First-principles data

| Formula | Symmetry | Functional | Remark | Formation energy [eV/atom] |
|---|---|---|---|---|
| MnSiSb2 | P3m1 | DFT-PBEsol | - | 0.39 |
| FePdSi2 | P21 | RPBE | doubtful: it includes the strain energy of another functional's geometry | -0.34 |
| AgPt3Au2 | C2 | optB88-vdW | doubtful: it includes the strain energy of another functional's geometry | 0.03 |
| HfSnGe2Si2N8 | P1 | DFT (LDA) | doubtful: it includes the strain energy of another functional's geometry | -0.75 |
| ordered Cs1.5K4.5ZnSe4 | Cm | DFT-PBEsol | doubtful: it includes the strain energy of another functional's geometry | -1.18 |
| WSiGe | Cmmm | DFT-r2SCAN | doubtful: it includes the strain energy of another functional's geometry | -0.06 |
| ordered Hf0.25Zr0.75SiSe | I4mm | PET-OMAD-S+D3(BJ) (machine-learned potential) | - | -1.24 |
| B4P3N | P63mc | SevenNet-l3i5 (machine-learned potential) | - | -0.29 |